First-principles data

Cs3Cl2Br (P-3m1), (10-10) surface, 12.8 Å film by HSE => calculated band-gap energy 4.45 eV
CaIrPtSi2 (P4/nmm) by r2SCAN+SOC => near-Fermi-level density of states (DOS, window half-width ≈ 0.2 eV) 0.362 states/eV per atom
ordered AlAs0.5Sb0.5 (R-3m) by r²SCAN => atomic volume 20.8 Å^3/atom
Sr2NiCu (R3m) by r2SCAN+rVV10 => near-Fermi-level density of states (DOS, window half-width ≈ 0.4 eV) 0.663 states/eV per atom
Na3LuCl6 (R3), neutral Na monovacancy (VNa) (site 3 of 3), 30-atom cell, from the pure elements by GGA-PBEsol => E_f 5.03 eV
CaAuAs (P63mc), (11-20) surface, 6.6 Å film by TM => calculated smallest direct gap 1.425 eV
In5P4As (I-4), (100) surface, 9.3 Å film by r²SCAN => surface energy per unit area 0.92 J m⁻²
SrCuSeF (P4/nmm), Na on the Sr site (NaSr), 25% Na by TPSSh (remark: doubtful) => net spin magnetic moment per cell 0.000 μB, largest local spin magnetic moment μ_spin 0.000 μB
KSr2RuO5 (Immm), (010) surface, 12.2 Å film by r²SCAN (remark: not the ground state) => near-Fermi-level density of states (DOS, window half-width ≈ 0.2 eV) 0.150 states/eV per atom, degree of spin polarisation around EF 19.79 %, largest local spin magnetic moment μ_spin 1.658 μB
Sc3Pt4In (R-3m) by vdW-DF3-opt2 (remark: doubtful: it includes the strain energy of another functional's geometry) => ΔHf -1.11 eV atom⁻¹
Hf3ZnGa3 (C2/m), Cd on the Ga site (CdGa) (next to 1 Ga, 5 Hf and 3 Zn), 1 in 18 by r2SCAN+SOC => near-Fermi-level density of states (DOS, window half-width ≈ 0.4 eV) 0.468 states/eV per atom
(11-20)-oriented AgCl surface (R3m), 8.4 Å film by GGA-PBEsol => CBM depth below vacuum 4.71 eV; vs experiment: AgCl (Fm-3m): electron affinity 3 eV
In5GaNP4As (R3) by r2SCAN+D3(BJ)-ATM => hole effective mass mh* harmonically averaged over directions 0.160 mₑ, ΔE_mix vs. R3 In6NP4As and R3 Ga6NP4As -16.69 meV/atom
delafossite CuAlO2 (R-3m), Co on the Cu site (CoCu), 1 in 16 by r2SCAN+rVV10 => net spin magnetic moment per cell 2 μB, largest local spin magnetic moment μ_spin 1.885 μB
Ba3AsPS8 (P3m1) by SG4 (remark: doubtful: it includes the strain energy of another functional's geometry) => ΔHf -1.15 eV atom⁻¹
Mg2GaAl2 (P2/m), (100) surface, 13.0 Å film by r²SCAN => near-Fermi-level density of states (DOS, window half-width ≈ 0.2 eV) 0.381 states/eV per atom
Fe2Al3Si (Fd-3m), Ni on the Si site (NiSi), 1 in 4 by GGA-PBEsol => substitution energy 1.22 eV
(010)-oriented FeCo5Al6 surface (Cmmm), 12.0 Å film by DFT-LDA (remark: doubtful: it includes the strain energy of another functional's geometry) => surface energy per unit area 2.70 J m⁻²
CdHg2ZnTe4 (P-42m), neutral antisite Hg on the Cd sublattice (HgCd), 32-atom cell, from the pure elements by PBEsol+D3(BJ) (remark: doubtful: it includes the strain energy of another functional's geometry) => E_f 0.36 eV
Rh3Ga, (111) film, about 13 Å thick by GGA-PBEsol => WF 5.04 eV
(001)-oriented Ti3Ta2C4 surface (C2/m), 13.0 Å film by r2SCAN+SOC (remark: doubtful: it includes the strain energy of another functional's geometry) => surface energy per unit area 2.69 J m⁻²
ZrSeTe (P6_3mc), atomically thin sheet, 3 layers by r²SCAN => ionization potential (IP) 5.01 eV
(100)-oriented BaCuSF surface (P4/nmm), 4.0 Å film by GGA-PBEsol => CBM depth below vacuum 2.56 eV
Be17Hf2 (R-3m), neutral Be vacancy (10-fold site), 38-atom cell by r2SCAN+SOC => near-Fermi-level density of states (DOS, window half-width ≈ 0.4 eV) 0.172 states/eV per atom